Q: What does r2SCAN on r2SCAN+rVV10 geometries give for an O atom (bonded to H and C, and to Ge of the surface) of intact adsorbed MeOH on clean Ge(100)-p(2×2) with buckled dimers (areal coverage of 0.78 per square nanometer)?
A: The ground-state Bader charge of O is -1.19 e.